Simulation summary

crystal; space group; system; method; remark; result
amorphous Ga-Zn-O with Ga:Zn = 5:1; -; Zn atom (bonded to 4 O at 1.94 to 2.00 Å), defect-free, quenched sample 7; r2SCAN; "such values missed their lab check; a learned potential made the glass"; "quadrupole coupling C_Q of ⁶⁷Zn 15.6 MHz; field-gradient asymmetry η 0.58"
first transition state of Si-Ge bond breaking in the wet etching of SiGe by aqueous NH2O⁻ (cluster model SiH3-GeH3); -; "3 further explicit waters, etchant at 1 mol/L, associative path; at this point: Si-O forms"; B3LYP-D4/C-PCM; -; "Si-Ge distance (bond to the leaving group) 2.391 Å; magnitude of the imaginary frequency 30 cm-1; Si-O distance (forming bond) 3.332 Å; angle between the forming bond and the bond to the leaving group 77 degrees"
the intermediate in the aqueous cleavage of the Si-O bond of Si(OH)2F-OSi(OH)3 (a cluster model of SiO2) by HF2⁻; -; "4 further explicit waters, etchant at 1 mol/L, associative path; at this point: adduct"; ωB97M-V/SMD//B3LYP-D4; -; "Si-O Wiberg bond order (bond to the leaving group) 0.66; intrinsic atomic orbital charge on the central Si 1.96 e; intrinsic atomic orbital charge on the leaving O -1.03 e"
intact O2 molecule in the interstitial space of amorphous In–Ga–Zn oxide (In/Ga/Zn = 4/2/3); -; at a site beside a void where it rests at charge 0 as a triplet O2 molecule, with O bonded to Zn at 2.32 Å, Zn at 2.37 Å, and O bonded to Zn at 2.23 Å, Fermi level at the conduction band minimum, against O2 gas; HSE06 (relaxed in HSE06); "a learned potential made the glass; not checked against measurements, and a related check on crystals missed; without dispersion; one site in one model; includes a lasting rearrangement of the glass"; formation energy (charge -1) 0.67 eV
c-boron monophosphide; -; Br_P defect; DD-RSH-CAM; -; zero phonon line (electron capture at charge +2) 1.03 eV
gas-phase silylation reaction Ta(CH3O)5 + SiH4 → Ta(CH3O)4(SiH3) + CH3OH; -; -; ωB97M-V//ωB97X-D3(BJ); not checked against measurements; activation enthalpy at 298 K (from separated reactants, singlet path) 131.8 kJ/mol
perovskite SrTiO3:Ca,Zr (1 Ca_Sr + 1 Zr_Ti per 8 f.u.); -; one quasi-random cell, stress-free, space group P1, pseudocubic axes a ≤ b ≤ c; r2SCAN+rVV10; "not checked against measurements; the perovskite cell's tilts and polarity may come from its cation order"; "mean bond angle at the anions that join octahedra 166.0 degrees; largest deviation of a cell angle from 90° 0.1 degrees"
zinc-blende ZnSe; F-43m; Li on Zn's site next to interstitial H, charge 0, C3v symmetry; RPBE at r2SCAN's lattice; the cell may be too small; "bond length H-Se (at the defect, 64-site cell, one k-point) 1.489 Å; bond length Li-H (at the defect, 64-site cell, one k-point) 2.523 Å"
trigonal LN; -; Na_Nb defect; HSE06; "the carriers may be the host's own; a charge may not be stable"; highest stable charge 4 e
clean Ru(0001); -; band of the antisymmetric C-H stretch of CH2 bonded to O and Ru (one mode per cell) at the reacting site after the step OMe* → H2C=O* + H* (earlier: OMe is adsorbed alone), 1.0 nm² cell; r2SCAN+rVV10; the product may have lower forms; "mean length of the stretching bonds 1.097 Å; Cartesian force constant between the bond's two atoms (along the bond) 28.8 eV/Å²"
amorphous multicomponent oxide with In, Ga and Zn cations in a mole ratio of 2:1:3; -; O atom (bonded to 2 In and 2 Zn at 1.98 to 2.21 Å), defect-free, quenched sample 6; HSE06 on r2SCAN geometries; "such values missed their lab check; a learned potential made the glass"; quadrupole coupling C_Q of ¹⁷O 1.30 MHz
reaction Hf(N(CH3)2)3(NH)* → Hf(N(CH3)2)2(NH)* + N(CH3)2* on Hf/N-terminated HfN(100); -; -; harmonic transition-state theory on rev-vdW-DF2; this method missed its lab check on barriers; "log10 of the forward rate constant in s⁻¹ (200 °C) 2.3; log10 of the forward rate constant in s⁻¹ (300 °C) 4.2; log10 of the forward rate constant in s⁻¹ (400 °C) 5.5; log10 of the backward rate constant in s⁻¹ (300 °C, per site at unit coverages) 7.6"
ordered Mg0.125Zn0.875Se; F-43m; Si_i defect, an ordered alloy; r2SCAN with HSE06 band edges; "a lower state may be missing; the guest may have taken a host atom's site; an unsure finite-size correction; such peaks were too low in GaN"; emission peak if radiative (electron capture at charge +4) 0.75 eV
P-4m2 Si3Ge with 1.9×10²⁰ N atoms/cm³ occupying 0.521% of the Si positions; -; ordered alloy, periodic array of neutral dopants, site beside 4 Si, at the undoped r2SCAN lattice, site symmetry m, no spin-orbit coupling; TASK on r2SCAN geometries; not checked against measurements; "band velocity relative to the undoped band's (corrected for the array's band folding, conduction band, at the level that one electron per dopant would reach) 0.92; spectral weight kept by the unfolded band (conduction band, at the level that one electron per dopant would reach) 76 %; share of the band on N (conduction band, at the level that one electron per dopant would reach) 1.6 %; share of the band on the replaced atom before doping (conduction band, at the level that one electron per dopant would reach) 0.2 %"
alpha-quartz SiO2; P3221; As on Si's site next to C on O's site, net spin 1 μB at charge +2 and 0 μB at charge +1; r2SCAN; "it has rearranged away from the named sites; the same atoms are lower as another defect; this method missed its lab check"; "transition level above valence band (+2/+1) 0.30 eV; transition level below conduction band (+2/+1) 6.31 eV"
a single Ti adatom at a B step (with a triangular microfacet) of Au(111); -; -; transition-state theory on r2SCAN+rVV10; "this method missed its lab check on barriers; a lower site may have been missed; the adatom is metastable, as it's lower once it enters or rearranges the surface; the prefactor is assumed, and may be tenfold off"; "rate per path of hopping along the step's foot (25 °C) 1.8e+06 s⁻¹; rate per path of hopping along the step's foot (100 °C) 3.2e+07 s⁻¹; rate per path of hopping along the step's foot (250 °C) 8.7e+08 s⁻¹; rate per path of hopping along the step's foot (400 °C) 5.4e+09 s⁻¹"